Calculated properties

According to LDA, Ca3Ag2Zn (P4/mmm, tetragonal) has a DOS within ~0.2 eV of E_F of 0.780 states/eV per atom.
At the PBEsol+D3(BJ) level, the (010) facet of selenium (Se) (Cmcm, orthorhombic) (thickness t = 7.8 Å) (remark: doubtful: it includes the strain energy of another functional's geometry) shows a specific surface energy of 0.84 J m-2. In experiments on Se (P3121), the mean surface energy is 0.291 J/m² (sessile drop).